AM05+SOC gives Nb3Os (P4/mmm) a density of states within about 0.2 eV of the Fermi level of 0.498 states/eV per atom.